DFT results

## Ta2PtPd4 (space group No. 12)
GGA-PBEsol results
density of states within about 0.2 eV of the Fermi level: 0.532 states/eV per atom

## Ta2NbIn2Se6 (10-11) (space group No. 155), 5.1 Å film
r²SCAN results
density of states within about 0.2 eV of the Fermi level: 0.249 states/eV per atom

## Cr3Rh4 (001) (space group No. 12), 11.6 Å film
r²SCAN results
density of states within about 0.2 eV of the Fermi level: 1.241 states/eV per atom

## YIrSi (010) (space group No. 62), 8.4 Å film
r2SCAN+SOC results
density of states within about 0.2 eV of the Fermi level: 0.521 states/eV per atom

## Y3CuAl5 (10-10) (space group No. 189), 6.0 Å film
GGA-PBEsol results
density of states within about 0.2 eV of the Fermi level: 0.819 states/eV per atom

## Rh4Al (110) (space group No. 87), 12.6 Å film
r²SCAN results
density of states within about 0.2 eV of the Fermi level: 1.119 states/eV per atom

## MgV2Ir3 (space group No. 123)
BLYP results
density of states within about 0.2 eV of the Fermi level: 0.978 states/eV per atom

## YSc4Pd5 (space group P4/mmm), (101) surface, 6.5 Å film
r²SCAN results
density of states within about 0.2 eV of the Fermi level: 0.768 states/eV per atom